HfS2 [P63/mmc]
functional: HSEsol
calculated minimum direct band gap: 1.765 eV

In2BAl2P5 [I-4m2]
functional: MACE-MPA-0 (machine-learned potential)
volume per atom: 21 A^3/atom

Hf3Fe2Ni [I4/mmm], I4/mmm order with 67% unlike pairs
functional: PET-OMat-S (machine-learned potential)
volume per atom: 16 A^3/atom

Ba2AuIn7 [P-4m2]
functional: DFT (r2SCAN)
theoretical density: 7.239 g/cc
avg. NN distance rNN: 3.067 angstrom
a: 4.969 angstrom
lattice parameter c: 11.85 angstrom
mean bond length between the Au site and its 4 nearest neighbours: 2.869 angstrom

C4H10F4GeS2 [P21/c], at 4.5 GPa
functional: HSE06+D3(BJ)
lowest zone-centre optic mode frequency (negative when imaginary): 14.11 1/cm

SrPbMo2O8 [I-4], +0.8% uniaxial strain along [001]
functional: DFT (r2SCAN)
volume per atom: 15 A^3/atom

HfTiCSi [R3m]
functional: DFT-PBEsol
average DOS within approximately ±0.2 eV of the Fermi level: 0.397 states/eV per atom
mean magnitude of the group velocity on the Fermi surface: 4.802 10⁵ m/s

Li3AgF6 [R3]
functional: SevenNet-0 (machine-learned potential)
bulk elastic modulus: 50 GPa

Na2CuSnCl6 [R3]
functional: PBEsol+SOC
average DOS within approximately ±0.2 eV of the Fermi level: 0.206 states/eV per atom

Cr4RhPt [F-43m]
functional: DFT (LDA)
volume per atom: 12 A^3/atom

In5AsSb4 [R3m]
functional: DFT-PBEsol
average DOS within approximately ±0.2 eV of the Fermi level: 0.047 states/eV per atom

LaYO2Te [I4mm]
functional: r²SCAN+rVV10
volume per atom: 21 A^3/atom